First-principles data

Within r2SCAN, a neutral Si vacancy (next to 5 Hf, 1 Mo and 3 Ta) in Hf₂TaMoSi₂ [Pmn2₁] (24-atom cell, from the pure elements) is found to have a defect formation energy of 4.35 eV.
Within r2SCAN, Nb2WB6 [R-3m] is found to have a volume of 9.1 Å³/atom.
Si substituting for P in SrTiP2O8 [C2/c] (1 in 8) was studied in r²SCAN+D3(BJ)-ATM, where its net spin moment of the cell equals 1 μB and its largest spin moment on one atom equals 0.659 μB.
Within r2SCAN, MnFe₃Ni₄ [P2/m] is found to have a density of states within about 0.4 eV of the Fermi level of 0.598 states/eV per atom, a spin polarisation near the Fermi level of -52.43 % and a largest spin moment on one atom of 3.639 μB.
Tl substituting for Cs in CsHIF7 [P-1] (1 in 4) was studied in PBEsol, where its calculated widest gap near the Fermi level equals 4.672 eV and its calculated gap between filled and empty levels equals 4.672 eV.
Within SCAN, the (100) face of RbNaO [P4/nmm] (6.1 Å film) is found to have a calculated smallest direct gap of 1.218 eV.
Within r²SCAN+D3(BJ), a substitutional In impurity at the Sn site (next to 6 Se) in Sn₂Ge₂S₃Se₅ [P3m1] (1 in 6) is found to have a lattice constant a of 3.636 Å, a lattice constant c of 24.41 Å, a mean distance from the doped site to its 6 nearest neighbours of 2.697 Å and a change in volume per atom of 0.001 %.
A two-dimensional structure of Mo₄S₅Se₂Te [Pm] (2 layers) was studied in rVV10 (remark: doubtful), where its electron affinity equals 3.99 eV.
Within r2SCAN, ZrTiCuAu₃ [Imm2] is found to have an energy of formation of -0.46 eV/atom.
Within r²SCAN+D4, a neutral O vacancy (site 6 of 6) in KZnB3O6 [P-1] (44-atom cell) is found to have a calculated widest gap near the Fermi level of 4.264 eV and a calculated gap between filled and empty levels of 4.264 eV.
Within PET-OMat-S (machine-learned potential), the (100) surface of Cr2As [P4/nmm] (5.2 Å film) is found to have a surface energy of 1.54 J/m2.
Mg₄Cd₅HgTe₁₀ [C222] was studied in PBEsol, where its energy of formation equals -0.53 eV/atom.
A neutral Ag vacancy (8-fold site) in BaAg₃In₄ [P4/mmm] (32-atom cell) was studied in HSE12, where its density of states within about 0.4 eV of the Fermi level equals 0.378 states/eV per atom.
Hf₃ZrCo₂ [Pmc2₁] was studied in PBEsol, where its elastic Debye temperature equals 249.2 K.
The (100) face of BaIrRhB₂ [I4̄m2] (7.8 Å film) was studied in HSE06, where its work function equals 3.68 eV.
A neutral Pt vacancy in PtCu6 [R-3] (28-atom cell) was studied in HSE12s, where its density of states within about 0.4 eV of the Fermi level equals 0.238 states/eV per atom.
The (001) surface of La2PtPd2 [Immm] (12.1 Å film) was studied in PBEsol, where its work function equals 2.32 eV.
A two-dimensional structure of ZrP₂O₆F₂ [P3̄m1] (3 layers) was studied in r²SCAN+D3(BJ)-ATM, where its cleavage energy equals 0.24 J/m2.
The (101) face of Sc₅Si₃ [I4/mcm] (4.8 Å film) was studied in HSE06 (remark: doubtful: it includes the strain energy of another functional's geometry), where its surface energy equals 1.37 J/m2.
Within HSE06, Cd₆ZnS₂Se₅ [R3m] is found to have a calculated widest gap near the Fermi level of 1.589 eV and a calculated gap between filled and empty levels of 1.589 eV.
Within HSE06, CoPt₅ [P6̄2m] is found to have a density of states within about 0.2 eV of the Fermi level of 0.714 states/eV per atom, a spin polarisation near the Fermi level of -65.06 % and a largest spin moment on one atom of 2.530 μB.
A substitutional Cd impurity at the Pd site in A15 V₃Pd (1 in 8) was studied in HSE06, where its density of states within about 0.4 eV of the Fermi level equals 0.820 states/eV per atom.
ZrFeNi₄ [F4̄3m] was studied in LDA, where its calculated band gap equals 0.00 eV.
Within r2SCAN, a neutral Se vacancy in Hg₃S₂Se [Cm] (36-atom cell) is found to have a mean outward shift of the defect site's first shell of neighbours of -0.125 Å and a largest shift of a host atom of 0.938 Å.